monoclinic HfO$_{2}$ (P2$_{1}$/c, monoclinic), $\mathrm{H_{i}}$–$\mathrm{Ta_{Hf}}$ pair
functional: r2SCAN
metastable trap level E$_{t}$ − E$_{v}$ (+2/+1): 3.64 eV
metastable trap level E$_{t}$ − E$_{v}$ (+1/0): 2.08 eV

cubic perovskite SrCoO$_{3}$ (Pm$\bar{3}$m, cubic), (210) facet, top layer a half-occupied layer of SrO, then CoO$_{2}$
functional: r2SCAN
surface formation energy: 1.0 J m-2